First-principles data

Q: What does r²SCAN+rVV10 give for a free-standing (001) slab of antipolar orthorhombic (Pbca) ZrO2 with 6 cation layers (indexing cell 10.1 × 5.3 × 5.1 Å, biaxial strain: -1.5%, adsorbates: none) (remark: the same calculation in HSE06 missed its lab check; the k-mesh can miss a band edge)?
A: The mean bulk-based ionization potential (IP) of the top and bottom surfaces is 7.16 eV.